First-principles data

We ran PBEsol on HSE06 geometries on As on O's site in monoclinic HfO2 [P21/c] (charge 0, spin 1/2, on the O site with 3 Hf at a mean 2.08 Å, about C1 symmetry, nucleus: O with 4 Hf at 2.16 to 2.24 Å, 2.79 Å from the atom with the most spin) (remark: this charge is never the stable one) and found that its isotropic ¹⁷O hyperfine coupling a is -36.9 MHz, its axial ¹⁷O hyperfine coupling b (A∥ = a + 2b) is -10.1 MHz, its quadrupole coupling eQVzz/h of ¹⁷O is -0.52 MHz and its net spin on the atom (in its Voronoi cell) is 0.079 electrons. When an interstitial F atom adjacent to a F substitutional on O in low quartz (silica) (charge -1, spin 1/2, about C1 symmetry, nucleus: O with 2 Si at 1.60 to 1.65 Å, 1.65 Å from the atom with the most spin) is calculated with r2SCAN on HSE06 geometries (remark: this charge is never the stable one; in a test radical the isotropic part was over 25% off the all-electron value), the isotropic ¹⁷O hyperfine coupling a is -64.8 MHz and the axial ¹⁷O hyperfine coupling b (A∥ = a + 2b) is -16.3 MHz.